DFT results

formula & space group & method & net magnetic moment of the monolayer [μB per formula unit] & layer height h from lowest to highest nucleus [Å] & relaxation strain of the exfoliated layer [%] & bulk interlayer spacing [Å] & min. interlayer contact length [Å] \\
\hline
AgVP2Se6 & P1 & r²SCAN+rVV10 & 2 & 3.52 & 0.0 & 6.72 & 3.80 \\